First-principles data

alpha-MnMoO4-type CrVO4; r2SCAN+U and HSE06; frequency of the most intense IR-active phonon: 628 cm^-1; integrated IR intensity (strongest peak): 1231 km/mol; total infrared absorption intensity: 6596 km/mol; maximum polar LO phonon wavenumber: 1043 cm^-1
FeAlF5 (space group Immm); r2SCAN+U and HSE06; frequency of the most intense IR-active phonon: 628 cm^-1; integrated IR intensity (strongest peak): 635 km/mol; total infrared absorption intensity: 2283 km/mol; maximum polar LO phonon wavenumber: 787 cm^-1
leningradite (PbCu3V2O8Cl2); r2SCAN and HSE06; frequency of the most intense IR-active phonon: 715 cm^-1; integrated IR intensity (strongest peak): 2227 km/mol; total infrared absorption intensity: 11769 km/mol; maximum polar LO phonon wavenumber: 931 cm^-1
BaZnP2O7 (space group P-1); r2SCAN; frequency of the most intense IR-active phonon: 1057 cm^-1; integrated IR intensity (strongest peak): 1262 km/mol; total infrared absorption intensity: 6834 km/mol; maximum polar LO phonon wavenumber: 1260 cm^-1
ZnInAlSe4 (space group I-4); r2SCAN+rVV10 and r2SCAN; frequency of the most intense IR-active phonon: 343 cm^-1; integrated IR intensity (strongest peak): 648 km/mol; total infrared absorption intensity: 1640 km/mol; maximum polar LO phonon wavenumber: 385 cm^-1
monoclinic fergusonite-type HoNbO4; r2SCAN; frequency of the most intense IR-active phonon: 586 cm^-1; integrated IR intensity (strongest peak): 1519 km/mol; total infrared absorption intensity: 6417 km/mol; maximum polar LO phonon wavenumber: 845 cm^-1
Ti3GeO8 (space group C222); r2SCAN; frequency of the most intense IR-active phonon: 289 cm^-1; integrated IR intensity (strongest peak): 3562 km/mol; total infrared absorption intensity: 21172 km/mol; maximum polar LO phonon wavenumber: 851 cm^-1
Y2Si2O7 (space group Pnma); r2SCAN; frequency of the most intense IR-active phonon: 952 cm^-1; integrated IR intensity (strongest peak): 1016 km/mol; total infrared absorption intensity: 8742 km/mol; maximum polar LO phonon wavenumber: 1075 cm^-1
SrSn3Se4 (space group Pm); r2SCAN+rVV10 and r2SCAN; frequency of the most intense IR-active phonon: 108 cm^-1; integrated IR intensity (strongest peak): 763 km/mol; total infrared absorption intensity: 2998 km/mol; maximum polar LO phonon wavenumber: 205 cm^-1
Mn2CrSbO6 (space group P21/c); r2SCAN+U and HSE06; frequency of the most intense IR-active phonon: 619 cm^-1; integrated IR intensity (strongest peak): 1034 km/mol; total infrared absorption intensity: 7946 km/mol; maximum polar LO phonon wavenumber: 757 cm^-1
Sr2Mg2As3 (space group C2/m); r2SCAN+rVV10 and r2SCAN; frequency of the most intense IR-active phonon: 256 cm^-1; integrated IR intensity (strongest peak): 405 km/mol; total infrared absorption intensity: 1967 km/mol; maximum polar LO phonon wavenumber: 316 cm^-1
BiAlO3 (space group Pcca); r2SCAN; frequency of the most intense IR-active phonon: 699 cm^-1; integrated IR intensity (strongest peak): 767 km/mol; total infrared absorption intensity: 4535 km/mol; maximum polar LO phonon wavenumber: 842 cm^-1
monoclinic CoGeO3; r2SCAN+U and HSE06; frequency of the most intense IR-active phonon: 727 cm^-1; integrated IR intensity (strongest peak): 556 km/mol; total infrared absorption intensity: 2849 km/mol; maximum polar LO phonon wavenumber: 861 cm^-1
BaSrO2 (space group R-3m); r2SCAN; frequency of the most intense IR-active phonon: 162 cm^-1; integrated IR intensity (strongest peak): 1779 km/mol; total infrared absorption intensity: 2774 km/mol; maximum polar LO phonon wavenumber: 439 cm^-1
stibnite Sb2S3; r2SCAN+rVV10 and r2SCAN; frequency of the most intense IR-active phonon: 111 cm^-1; integrated IR intensity (strongest peak): 1521 km/mol; total infrared absorption intensity: 3950 km/mol; maximum polar LO phonon wavenumber: 345 cm^-1
beta-RuP4; r2SCAN; frequency of the most intense IR-active phonon: 288 cm^-1; integrated IR intensity (strongest peak): 464 km/mol; total infrared absorption intensity: 1397 km/mol; maximum polar LO phonon wavenumber: 519 cm^-1
CaSn(BO3)2 (space group R-3); r2SCAN; frequency of the most intense IR-active phonon: 1241 cm^-1; integrated IR intensity (strongest peak): 5432 km/mol; total infrared absorption intensity: 8212 km/mol; maximum polar LO phonon wavenumber: 1397 cm^-1
Ba2CuTaO6 (space group Fm-3m); r2SCAN and HSE06; frequency of the most intense IR-active phonon: 247 cm^-1; integrated IR intensity (strongest peak): 6726 km/mol; total infrared absorption intensity: 16614 km/mol; maximum polar LO phonon wavenumber: 655 cm^-1
WO(PO4) (space group Pna21); r2SCAN+U and HSE06; frequency of the most intense IR-active phonon: 1060 cm^-1; integrated IR intensity (strongest peak): 2047 km/mol; total infrared absorption intensity: 11259 km/mol; maximum polar LO phonon wavenumber: 1256 cm^-1
MnInAlS4 (space group I-4); r2SCAN and HSE06; frequency of the most intense IR-active phonon: 416 cm^-1; integrated IR intensity (strongest peak): 980 km/mol; total infrared absorption intensity: 2477 km/mol; maximum polar LO phonon wavenumber: 464 cm^-1
Mg3SeS2 (space group Immm); r2SCAN; frequency of the most intense IR-active phonon: 230 cm^-1; integrated IR intensity (strongest peak): 970 km/mol; total infrared absorption intensity: 3218 km/mol; maximum polar LO phonon wavenumber: 384 cm^-1
La2Al2GeS8 (space group Cmc21); r2SCAN; frequency of the most intense IR-active phonon: 467 cm^-1; integrated IR intensity (strongest peak): 650 km/mol; total infrared absorption intensity: 6159 km/mol; maximum polar LO phonon wavenumber: 502 cm^-1
CsBiSiS4 (space group P21/c); r2SCAN+rVV10 and r2SCAN; frequency of the most intense IR-active phonon: 554 cm^-1; integrated IR intensity (strongest peak): 545 km/mol; total infrared absorption intensity: 2744 km/mol; maximum polar LO phonon wavenumber: 579 cm^-1
La3Y13O24 (space group C2); r2SCAN; frequency of the most intense IR-active phonon: 344 cm^-1; integrated IR intensity (strongest peak): 3659 km/mol; total infrared absorption intensity: 34334 km/mol; maximum polar LO phonon wavenumber: 608 cm^-1